| Crystal | Space group | Case | Functional | Remark | Formation enthalpy [eV] |
|---|---|---|---|---|---|
| rhombohedral Sr3MgAl8 | R3m, #160 | neutral V_Mg, pure-element reservoirs, 48-atom supercell | DFT (LDA) | doubtful: it includes the strain energy of another functional's geometry | 0.8 |
| WMoPtAl9 | P312 | neutral Al vacancy (site 2 of 4), 36-atom cell, from the pure elements | DFT (r2SCAN) | - | 1.5 |
| tetragonal ordered Hf0.5Zr0.5Zn | P4/mmm, #123 | neutral V_Hf, pure-element reservoirs, 32-atom supercell | DFT (r2SCAN) | - | 2.2 |
| orthorhombic La3Ti4O12 | Amm2, #38 | neutral V_La (site 3 of 3), pure-element reservoirs, 38-atom supercell | DFT-PBEsol | - | 6.4 |
| rhombohedral ordered Sn0.25Ge0.75S0.5Se0.5 | R3m, #160 | neutral Sn_Ge (site 3 of 3), pure-element reservoirs, 32-atom supercell | DFT (r2SCAN) | doubtful: it relaxed to a cell whose proportions differ from the given one's by over 8% | -0.4 |
| Ca6Sn2O | Fm-3m | neutral O vacancy, 36-atom cell, from the pure elements | DFT (LDA) | doubtful: it includes the strain energy of another functional's geometry | 7.0 |
| monoclinic ordered Mg0.5Zn0.5O | P2/m, #10 | neutral V_O (next to 1 Mg and 5 Zn), pure-element reservoirs, 32-atom supercell | SevenNet-l3i5+D3(BJ) (machine-learned potential) | - | 4.5 |
| La3ScO6 | Amm2 | neutral La vacancy (site 2 of 2), 30-atom cell, from the pure elements | MACE-MPA-0 (machine-learned potential) | - | 10.4 |
| monoclinic Zr5P2Se4 | C2/m, #12 | neutral P_i, pure-element reservoirs, 33-atom supercell | r2SCAN+D3(BJ) | doubtful | 2.1 |
| tetragonal yttrium oxytelluride | I4/mmm, #139 | neutral H_i, pure-element reservoirs, 25-atom supercell | rev-vdW-DF2 | doubtful: it includes the strain energy of another functional's geometry | 1.1 |
| monoclinic Pb3TeO4I2 | C2, #5 | neutral V_Pb (site 3 of 3), pure-element reservoirs, 30-atom supercell | r2SCAN-L | doubtful: it includes the strain energy of another functional's geometry | 4.2 |
| Sc3PdCu8 | P3m1 | neutral Pd-on-Sc antisite (next to 12 Cu and 4 Sc), 36-atom cell, from the pure elements | DFT (r2SCAN) | - | -0.4 |